DFT results

| Formula | Symmetry | System | Functional | Remark | Result |
|---|---|---|---|---|---|
| AuNi3Zr8 | C222, no. 21 | - | hybrid DFT (HSE06) | - | density of states within about 0.4 eV of the Fermi level 0.827 states/eV per atom |
| CoZrHfAs | - | (100)-cut slab, about 10 Å thick (on the ordered crystal's own axes), with Bi for the outermost As | HSEsol | - | density of states within about 0.2 eV of the Fermi level 0.509 states/eV per atom |
| CuSr | C2/m, no. 12 | - | DFT (LDA) | - | density of states within about 0.4 eV of the Fermi level 0.601 states/eV per atom |
| Al4Ga3Ba | P4/mmm, no. 123 | - | BEEF-vdW | doubtful | density of states within about 0.4 eV of the Fermi level 0.265 states/eV per atom |
| TlNa2As | P2_1/m, no. 11 | - | PET-OMat-S (machine-learned potential) | - | formation energy -0.31 eV/atom |
| AlSiO3 | P-31m, no. 162 | - | DFT-PBEsol | - | calculated smallest direct gap 5.331 eV |
| Al4Ru5Ta | P4/mmm, no. 123 | manganese incorporated on the ruthenium sublattice (next to 4 Al, 6 Ru and 4 Ta), 1 in 20 | DFT (r2SCAN) | - | substitution energy 1.38 eV |
| AuKS3 | C2/c, no. 15 | - | DFT (r2SCAN) | - | lattice constant a 6.405 Å; lattice constant b 12.03 Å; lattice constant c 7.219 Å |